First-principles data

DFT-HSE06 predicts that a Mg vacancy defect (Vac_Mg) in cubic MgO (magnesium oxide) [Fm-3m, no. 225] (charge +2, spin 2, about D4h symmetry, nucleus: Mg with 6 O at 2.07 to 2.14 Å, 2.14 Å from the atom with the most spin, mean of 8 alike) (remark: HSE06, which gave the structure, may spread the hole too far; the isotropic part lacks core polarization) has a smallest-magnitude principal value of the ²⁵Mg hyperfine tensor of 0.59 MHz, a ²⁵Mg principal hyperfine coupling constant of intermediate magnitude of 0.74 MHz and a magnesium-25 hyperfine interaction along the principal axis of strongest coupling of 0.79 MHz. DFT-HSE06 predicts that Hf-site Mg (Mg_Hf) in baddeleyite-type hafnium oxide (charge -1, spin 1/2, about C1 symmetry, nucleus: Mg with 6 O at 2.02 to 2.25 Å, part of the defect, 2.17 Å from the atom with the most spin) (remark: this charge is never the stable one; the isotropic part lacks core polarization) has a smallest-magnitude principal value of the ²⁵Mg hyperfine tensor of 1.47 MHz, a ²⁵Mg principal hyperfine coupling constant of intermediate magnitude of 2.20 MHz and a magnesium-25 hyperfine interaction along the principal axis of strongest coupling of 2.22 MHz. DFT-HSE06 gives Si-site Mg (Mg_Si) in 4H-silicon carbide (4H polytype, charge +1, spin 3/2, on the quasi-cubic site of Si, about C3v symmetry, nucleus: Mg with 4 C at 2.11 to 2.16 Å, part of the defect, 2.11 Å from the atom with the most spin) (remark: the isotropic part lacks core polarization) a smallest-magnitude principal value of the ²⁵Mg hyperfine tensor of 11.4 MHz, a ²⁵Mg principal hyperfine coupling constant of intermediate magnitude of 11.4 MHz and a magnesium-25 hyperfine interaction along the principal axis of strongest coupling of 11.6 MHz.